First-principles data

BaLa2In2Se7 in Pbam by DFT (PBEsol) => E_form -1.46 eV per atom
CdSc2S4 thiospinel by r2SCAN meta-GGA => E_form -1.83 eV per atom